{"formula": "Ni", "sg": "Fm-3m", "case": "C migration by the interstitial mechanism, ferromagnetic, at the highest saddle for diffusion in three dimensions, C next to 4 Ni", "xc": "RPBE", "net Bader charge of carbon [e]": -0.54, "C Bader volume [Å^3]": 7.7, "C site moment, m(C) [μB]": 0.03, "change in total magnetic moment relative to the perfect crystal [μB]": -3.0}
{"formula": "elementary step SiCl3I* + * → SiCl2I* + Cl* on tetragonal WSi2(112) with Si termination", "xc": "RPBE//rev-vdW-DF2", "remark": "the reactant is unbound in this method, so this means little", "activation energy from the adsorbed reactant [eV]": 0.65}
{"formula": "WSF3⁻ formation by electron attachment to gas-phase WSF4 with loss of a neutral fluorine atom", "xc": "CCSD(T)//ωB97X-D3(BJ)", "remark": "not checked against measurements", "thermodynamic threshold (T = 0 K) [eV]": 2.98}
{"formula": "aqueous-phase scission of the silicon–oxygen bond in SiF3-OSi(OH)3 (a molecular model for SiO2) by HF", "case": "3 additional explicit H₂O, etchant at 1 mol L⁻¹, associative reaction path", "xc": "ωB97M-V/C-PCM//B3LYP-D4", "remark": "this method missed its lab check; the change with temperature is unreliable", "log10 of the Eyring rate constant per bond (s⁻¹) at 80 °C and 1 M etchant": 6.1}
{"formula": "Cl on O's site in amorphous InGaZnO4", "case": "at an O site originally bonded to Zn at 1.96 Å, In at 2.03 Å, In at 2.08 Å", "xc": "r2SCAN meta-GGA", "remark": "a learned potential made the glass; not checked against measurements; one site in one model; the ion has left its site, so it's more like an interstitial near a neutral vacancy", "E_c − ε(+/-) [eV]": -0.29}
{"formula": "bare monoclinic-phase HfO2 (-111) substrate", "case": "Hf atom (in C6H18HfN3; bonded to 3 N, and to 3 O of the surface) of the adsorbed product of the step Hf(NMe2)4 → Hf(NMe2)3* + NMe2*, surface coverage 0.76 nm⁻²", "xc": "HSE06 ΔSCF on r2SCAN+rVV10 geometries", "remark": "its lab check passed, but had no case like this; the product may have lower forms; less sure for a transition metal in a compound", "Hf 4f7/2 BE shift from the substrate signal [eV]": -0.41}
{"formula": "hydroxylated α-Al2O3(0001), with 15.3 bridging OH per nm²", "case": "reaction O-H* + SiHCl3 → O-SiHCl2* + HCl (first ligand exchange), 1.37 nm² cell", "xc": "transition-state theory on RPBE//r2SCAN+rVV10", "remark": "r2SCAN+rVV10 missed its lab check on barriers", "base-10 logarithm of the per-site rate (s⁻¹, per free site) of barrier crossing from the gas at 1 Torr and 100 °C": -14.9, "base-10 logarithm of the per-site rate (s⁻¹, per free site) of barrier crossing from the gas at 1 Torr and 200 °C": -11.6, "base-10 logarithm of the per-site rate (s⁻¹, per free site) of barrier crossing from the gas at 1 Torr and 300 °C": -9.4, "base-10 logarithm of the per-site rate (s⁻¹, per free site) of barrier crossing from the gas at 1 Torr and 400 °C": -7.9}
{"formula": "elementary step Si3H8(ads) + F(ads) → SiH3SiH2SiH2(ads) + HF(ads) on the Si-terminated (110) surface of Mo3Si", "xc": "rev-vdW-DF2", "breaking Si-H bond distance at the TS [Å]": 2.17, "forming H-F bond distance at the TS [Å]": 1.16, "magnitude of the TS imaginary frequency with the slab atoms held fixed [cm^-1]": 801, "net charge on the adsorbate at the saddle point (Bader partitioning) [e]": -0.76, "ΔZPE‡ (forward) [eV]": -0.09}